rSCAN predicts that NbOTe in Pmn2₁, No. 31 (pressure: 10 GPa) has a density of states within about 0.2 eV of the Fermi level of 0.555 states/eV per atom.
PBE gives ordered NiSi₀.₇₅Ge₀.₂₅ in Pm, No. 6 (+1% uniaxial strain parallel to [100]) (remark: doubtful: the k-mesh, or the interpolation on it, may be too coarse) a density of states within about 0.2 eV of the Fermi level of 0.271 states/eV per atom.
PBEsol predicts that WHfSi₄ in Amm2, No. 38 (using the TiWSi₄ cell parameters) has a density of states within about 0.2 eV of the Fermi level of 0.419 states/eV per atom.
r2SCAN+rVV10 predicts that NiRu₃ in Cmc2₁, No. 36 (-3% strain along [001], no Poisson relaxation) has a density of states within about 0.2 eV of the Fermi level of 0.981 states/eV per atom.